tetragonal La2Ga2Sn (space group P4/mbm, No. 127) by HSE03 -> D(E) averaged from about 0.4 eV below to about 0.4 eV above EF 0.464 states/eV per atom
orthorhombic Mo3VSe8 (space group Pmm2, No. 25), S(Se) center (site 2 of 4), 12.5% S-doped by HSE03 -> D(E) averaged from about 0.4 eV below to about 0.4 eV above EF 0.278 states/eV per atom
LaCoPoO6 (space group P312) by r²SCAN -> a-axis lattice constant 5.191 Å, unit-cell parameter c 5.251 Å
TiPdGe (space group P-62m), Nb substituting for Pd, 16.7% Nb by HSE -> D(E) averaged from about 0.4 eV below to about 0.4 eV above EF 0.398 states/eV per atom